Simulation summary

Calculations on orthorhombic ordered Hg0.5Mg0.5Se (No. 26) (+2.4% biaxial strain in the (001) plane) with PET-OMAD-S+D3(BJ) (machine-learned potential) yield a ΔE vs. the undeformed cell of 6.848 meV/atom and a half-trace of the in-plane stress tensor (compression negative) of 1.716 GPa. Calculations on InAl2P3 (Imm2) (+2.4% biaxial strain in the (001) plane, other dimensions held) with PBEsol yield a ΔE vs. the undeformed cell of 13.15 meV/atom and a half-trace of the in-plane stress tensor (compression negative) of 3.878 GPa. Calculations on gamma-germanium nitride (+3% uniaxial strain along [111]) with r2SCAN+D3(BJ)-ATM yield a ΔE vs. the undeformed cell of 14.80 meV/atom and a uniaxial stress (tension positive) of 15.82 GPa. With PET-MAD-S 1.6 (machine-learned potential), we obtain for monoclinic ordered MgSnP1.5As0.5 (No. 5) (+1.5% biaxial strain in the (001) plane) a ΔE vs. the undeformed cell of 3.006 meV/atom and a half-trace of the in-plane stress tensor (compression negative) of 1.249 GPa. Calculations on LiNbO2 (P63/mmc) (+2% biaxial strain in the (10-10) plane, other dimensions held) with PBEsol yield a ΔE vs. the undeformed cell of 8.685 meV/atom and a half-trace of the in-plane stress tensor (compression negative) of 7.036 GPa. With r2SCAN+rVV10, we obtain for Zn2SnSiO6 (R3) (+3.6% biaxial strain in the (11-20) plane, other dimensions held) a ΔE vs. the undeformed cell of 37.62 meV/atom and a half-trace of the in-plane stress tensor (compression negative) of 15.76 GPa. Calculations on rhombohedral ordered Zn0.5Mg0.5Se0.25Te0.75 (No. 160) (-1% uniaxial strain along [11-20]) with AM05 yield a ΔE vs. the undeformed cell of 0.531 meV/atom and a uniaxial stress (tension positive) of -0.571 GPa. With GFN1-xTB (tight binding), we obtain for Al3PAs2 (I-4m2) (+2% biaxial strain in the (001) plane) a ΔE vs. the undeformed cell of 4.364 meV/atom and a half-trace of the in-plane stress tensor (compression negative) of 1.582 GPa. With HSE06, we obtain for tetragonal Mg2La2Pd (No. 139) (-1.5% biaxial strain in the (001) plane) (remark: doubtful) a ΔE vs. the undeformed cell of 2.629 meV/atom. Calculations on γ′-TiCo3 (+2.4% biaxial strain in the (110) plane, other dimensions held) with MEAM (force field) yield a ΔE vs. the undeformed cell of 17.64 meV/atom and a half-trace of the in-plane stress tensor (compression negative) of 9.503 GPa. With LDA, we obtain for WMo2Se2Te4 (P3m1) (-1% biaxial strain in the (0001) plane) a ΔE vs. the undeformed cell of 2.885 meV/atom and a half-trace of the in-plane stress tensor (compression negative) of -1.942 GPa. With vdW-DF-C09, we obtain for BaSi2 (P4332) (+2.4% biaxial strain in the (001) plane) a ΔE vs. the undeformed cell of 8.097 meV/atom and a half-trace of the in-plane stress tensor (compression negative) of 2.100 GPa. Calculations on tetragonal Ga2CS (No. 122) (-1.2% biaxial strain in the (100) plane) with PET-OMAD-S (machine-learned potential) yield a ΔE vs. the undeformed cell of 2.696 meV/atom and a half-trace of the in-plane stress tensor (compression negative) of -2.307 GPa. With EAM (force field), we obtain for trigonal MoPt2Au2 (No. 164) (-1% uniaxial strain along [1-100]) a ΔE vs. the undeformed cell of 0.475 meV/atom and a uniaxial stress (tension positive) of -0.976 GPa. Calculations on tetragonal ordered MgS0.8Te0.2 (No. 119) (+2% biaxial strain in the (001) plane, other dimensions held) with SG4 yield a ΔE vs. the undeformed cell of 6.687 meV/atom and a half-trace of the in-plane stress tensor (compression negative) of 2.136 GPa. With r2SCAN, we obtain for rhombohedral ordered In0.2Al0.8P0.8As0.2 (No. 160) (-2% uniaxial strain along [1-100]) a ΔE vs. the undeformed cell of 3.369 meV/atom and a uniaxial stress (tension positive) of -2.432 GPa.